Calculated properties

Formula & System & Method & Remark & Result \\
\hline
gallium zinc oxide (amorphous, 1 Ga per 5 Zn) & Zn atom (bonded to 4 O; 3.37 Å from the defect) at an O vacancy (charge 0; the missing O was bonded to 2 Ga and 1 Zn; nearest metals Ga at 1.6 Å, Ga at 1.8 Å, Zn at 2.5 Å, Zn at 3.0 Å and Zn at 3.4 Å) & LAK on r2SCAN geometries & such values missed their lab check; a learned potential made the glass & electric quadrupole interaction constant C_Q(⁶⁷Zn) 21.6 MHz \\
indium zinc oxide (amorphous, 1 In per 2 Zn) & Zn atom (bonded to 4 O; 2.62 Å from the defect) at interstitial H (charge -1; as a hydroxyl; nearest metals Zn at 2.5 Å, Zn at 2.6 Å, Zn at 2.6 Å, In at 2.7 Å and In at 2.7 Å) & LAK on r2SCAN geometries & such values missed their lab check; a learned potential made the glass; it may ionize in a larger cell; metals trap two of the electrons, and in HSE06 such forms are almost never as stable as charge +1; includes a lasting rearrangement of the glass & electric quadrupole interaction constant C_Q(⁶⁷Zn) 19.1 MHz \\
amorphous In-Ga-Zn oxide (In:Ga:Zn = 1:3:6) & Zn atom (bonded to 3 O; to 5 O without the defect; 2.56 Å from the defect) at an O vacancy (charge +2; the missing O was bonded to 1 Ga and 3 Zn; nearest metals Zn at 2.2 Å, Ga at 2.3 Å, Zn at 2.5 Å, Zn at 2.6 Å and Ga at 3.1 Å) & r2SCAN & such values missed their lab check; a learned potential made the glass; includes a lasting rearrangement of the glass & electric quadrupole interaction constant C_Q(⁶⁷Zn) 39.6 MHz; quadrupole asymmetry parameter η 0.36 \\
amorphous multicomponent oxide with In, Ga and Zn cations in a mole ratio of 2:1:3 & Zn atom (bonded to 3 O; 3.95 Å from the defect) at an O vacancy with one H 2.2 Å away (charge -1; as H on metal; the missing O was bonded to 1 Ga and 2 Zn; the metals nearest to the vacant site are In at 1.6 Å, In at 1.8 Å, Ga at 2.5 Å, Zn at 2.6 Å and Zn at 3.2 Å) & HSE06 on r2SCAN geometries & such values missed their lab check; a learned potential made the glass; the structure isn't a minimum in HSE06; metals trap two of the electrons, and in HSE06 such forms are almost never as stable as charge +1; includes a lasting rearrangement of the glass & electric quadrupole interaction constant C_Q(⁶⁷Zn) 51.3 MHz \\